Simulation summary

Compound & Space group & System & Functional & Result \\
\hline
scandium gallium nitride Sc₃GaN₄ & C2/m & - & TM & theoretical band gap 0.64 eV \\
HfTiMn4 & F-43m & - & AM05 & magnetic moment per atom 0.40 Bohr magnetons per atom \\
Al₂Mg₂S₃Te₂ & P-3m1 & -2.4% biaxial strain in the (0001) plane & HSE06+D3 & volume per atom 23.0 Å³ per atom \\
Al₅N₂As₂Sb & R3m & - & PET-OMAD-S (machine-learned potential) & incompressibility 77 GPa \\